Ca1 Mn1 O4 Sn1 (space group Imma, No. 74), at 300 kelvin / r2SCAN+U / phonon frequency below which 50% of the heat is carried for a grain size of 100 nm 75 1/cm / phonon frequency below which 90% of the heat is carried for a grain size of 100 nm 248 1/cm
Al2 As1 Mn1 O8 (space group Cmmm, No. 65), at 600 kelvin / r2SCAN+U / phonon frequency below which 50% of the heat is carried for a grain size of 100 nm 162 1/cm / phonon frequency below which 90% of the heat is carried for a grain size of 100 nm 399 1/cm
Bi6TeO12 (space group R-3), at 600 K / r2SCAN+rVV10 / phonon frequency below which 50% of the heat is carried for a grain size of 100 nm 41 1/cm / phonon frequency below which 90% of the heat is carried for a grain size of 100 nm 191 1/cm
Ca1 F5 Ti1 (space group C2/c, No. 15), at 300 kelvin / r2SCAN+U / phonon frequency below which 50% of the heat is carried for a grain size of 100 nm 106 1/cm / phonon frequency below which 90% of the heat is carried for a grain size of 100 nm 407 1/cm
Au1 Cs1 S1 (space group Cmcm, No. 63), at 300 kelvin / r2SCAN+rVV10 / phonon frequency below which 50% of the heat is carried for a grain size of 100 nm 30 1/cm / phonon frequency below which 90% of the heat is carried for a grain size of 100 nm 66 1/cm
TiSnO4 (space group Cm), at 300 K / r2SCAN / phonon frequency below which 50% of the heat is carried for a grain size of 100 nm 98 1/cm / phonon frequency below which 90% of the heat is carried for a grain size of 100 nm 239 1/cm
Fe1 Ga1 (space group R-3m, No. 166), at 300 kelvin / r2SCAN / phonon frequency below which 50% of the heat is carried for a grain size of 100 nm 56 1/cm / phonon frequency below which 90% of the heat is carried for a grain size of 100 nm 163 1/cm
Ba1 Mn1 O2 Se1 (space group Cmcm, No. 63), at 600 kelvin / r2SCAN / phonon frequency below which 50% of the heat is carried for a grain size of 100 nm 91 1/cm / phonon frequency below which 90% of the heat is carried for a grain size of 100 nm 337 1/cm